Within SevenNet-0 (machine-learned potential), In2Al5P3Bi4 (R3m, no. 160) is found to have a Voigt–Reuss–Hill shear modulus of 14.72 GPa, a VRH-averaged elastic modulus E of 39.76 GPa, a single-crystal elastic constant C11 of 62.51 GPa, a single-crystal elastic constant C12 of 30.45 GPa, a single-crystal elastic constant C13 of 35.51 GPa and a single-crystal elastic constant C33 of 74.79 GPa.